First-principles data

[r2SCAN on HSE06 geometries] α-quartz GeO2, Y–Y defect pair (YGe–YGe), charge -1, spin 1/2, about C1 symmetry, nucleus: O with 2 Ge at 1.77 to 1.93 Å and 1 Y at 2.37 Å, part of the defect, 2.42 Å from the atom with the most spin (remark: this charge is never the stable one; the sign means little, as η is near 1): ¹⁷O C_Q = -5.59 MHz